DFT results

Task: estimate the r²SCAN+rVV10 result for the short-circuited Ru(0001)/Pca2_1-ZrO2(111)/Ru(0001) heterostructure (6 cation planes thick, hcp Ru strained to fit the film, abrupt single-domain model, polarization counted from cubic fluorite, polarized from bottom to top, with one O vacancy just above cation plane 4 from the bottom (by its place in the cubic fluorite), on a site that is fourfold in the bulk, one per 46 Å², neutral cell, planes counted from the interface that the polarization points away from) (remark: not checked against measurements).
Answer: layer-resolved defect-induced band shift vs. E_F (cation layer 1) -0.01 eV, layer-resolved defect-induced band shift vs. E_F (cation layer 2) -0.05 eV, layer-resolved defect-induced band shift vs. E_F (cation layer 3) -0.11 eV, layer-resolved defect-induced band shift vs. E_F (cation layer 4) 0.11 eV, layer-resolved defect-induced band shift vs. E_F (cation layer 5) -0.08 eV and layer-resolved defect-induced band shift vs. E_F (cation layer 6) -0.02 eV